{"formula": "GaNbO6Sr2", "sg": "Fm-3m, cubic", "xc": "PBE0", "volume [A^3/atom]": 12.2}